Calculated properties

1. Mn3Sn2 in Pnma: GGA-PBEsol V/N 15.8 Å^3/atom
2. Au4InSbSn2 in I4/mmm: r²SCAN density of states within about 0.2 eV of the Fermi energy 0.409 states/eV per atom
3. Rh7Sn in Fm-3m: GGA-PBEsol formation energy -0.13 eV atom⁻¹
4. K2CdGe in Cmcm, at 1 GPa: r²SCAN calculated Eg (direct) 0.451 eV
5. orthorhombic CuLa2O4, +1.5% uniaxial strain along [010]: GGA-PBEsol density of states within about 0.4 eV of the Fermi energy 0.146 states/eV per atom, E_strained − E_unstrained 1.569 meV/atom, tension-positive uniaxial stress 2.715 GPa
6. C2MnY in Cmcm, spins parallel: r²SCAN V/N 12.1 Å^3/atom
7. ordered Ca0.5Sr0.5InCl3 in R3: HSE formation energy -1.88 eV atom⁻¹
8. EuGe3Pd in I4mm: LDA (VWN) total magnetic moment per atom 1.36 Bohr magnetons per atom
9. Mg2AgO6I in R3, R3 order with 25% unlike pairs: GGA-PBEsol V/N 11.2 Å^3/atom
10. CSnTa3 in Cmcm: r²SCAN ΘD (elastic) 283.1 K
11. CoF6Ga in R-3, on the lattice of CrCoF6: WC total magnetic moment per atom 0.50 Bohr magnetons per atom
12. C11H20N2O3 in P1, at 4 GPa: r2SCAN+D3(BJ) longest H–neighbour distance in the first coordination sphere 1.096 Å, dilatation ΔV/V -15.22 %
13. ordered Sr0.25Ca1.75Ni in P1, +4.5% biaxial strain in the (100) plane, other dimensions held: GGA-PBEsol density of states within about 0.4 eV of the Fermi energy 0.864 states/eV per atom, E_strained − E_unstrained 18.80 meV/atom, average in-plane stress (tensile positive) 2.050 GPa
14. I2Li5N in Immm, on the lattice of Li5NBr2: PBEsol+D3(BJ) (remark: doubtful) orientationally averaged effective hole mass (harmonic average) 1.959 m_e
15. 4H-SZn: optB88-vdW calculated Eg (direct) 2.132 eV; vs experiment: band gap 3.85 eV (4H)
16. BRu6ScTi in I-4m2: LAK density of states within about 0.4 eV of the Fermi energy 1.107 states/eV per atom
17. CuO6Ta2 in P42/mnm: PET-OMat-S (machine-learned potential) V/N 11.8 Å^3/atom
18. hcp Co in P63/mmc: WC (remark: doubtful) mean carrier speed at the Fermi energy 3.455 10⁵ m/s
19. Ba2OSc2Sn2 in I4/mmm: MACE-MPA-0 (machine-learned potential) formation energy -1.37 eV atom⁻¹
20. Rb2TlAs in Amm2: HSE calculated Eg (direct) 0.714 eV, orientationally averaged effective hole mass (harmonic average) 0.686 m_e
21. Cl4O2PuRb2 in C2/m: GGA-PBEsol shortest center-to-vertex distance in the Pu coordination polyhedron 1.750 Å, longest Pu–neighbour distance in the first coordination sphere 1.750 Å
22. CrNi2Rh in F222: GGA-PBEsol (remark: doubtful: it relaxed to a cell whose proportions differ from the given one's by over 8%) density of states within about 0.4 eV of the Fermi energy 1.233 states/eV per atom, maximum atom-resolved spin moment 1.385 Bohr magnetons
23. Cl2NbSe2, ultrathin sheet, -2% uniaxial strain in its plane, at right angles to a shortest lattice vector: HSE12 ionization energy 6.15 eV
24. AgGaMg2S3Se in Cm: LMBJ calculated band-gap energy 3.01 eV